Computed values

When Ti3MoN2 (space group Imm2, No. 44) is calculated with revTPSS, the D(E) averaged from about 0.2 eV below to about 0.2 eV above EF is 0.709 states/eV per atom.
We ran GGA-PBEsol on HfZr3C4 (space group Pm-3m) and found that its D(E) averaged from about 0.2 eV below to about 0.2 eV above EF is 0.134 states/eV per atom, its isotropic shear modulus μ (Hill approximation) is 175.9 GPa, its Young's modulus (Voigt–Reuss–Hill average) is 424.6 GPa, its C11 is 509.7 GPa, its C12 is 107.3 GPa and its C44 is 160.8 GPa.
We ran GGA-PBE on WC-type MoP ((0001)-plane biaxial strain: +2.4%) and found that its D(E) averaged from about 0.2 eV below to about 0.2 eV above EF is 0.480 states/eV per atom, its Fermi-surface average of vF is 5.277 10⁵ m/s, its total energy per atom referenced to zero strain is 18.25 meV/atom and its average in-plane normal stress (+ tensile, − compressive) is 8.107 GPa.
We ran WC on Zr3Mo3Bi2 (space group R32, No. 155) ((0001)-plane biaxial strain: -3%) (remark: doubtful) and found that its D(E) averaged from about 0.2 eV below to about 0.2 eV above EF is 0.579 states/eV per atom.